DFT results

Crystal	Symmetry	Case	Theory	Volume [Å³ per atom]
InAlS3 (indium aluminum sulfide)	R3c, no. 161	+2% biaxial strain in the (0001) plane	SevenNet-0 (machine-learned potential)	20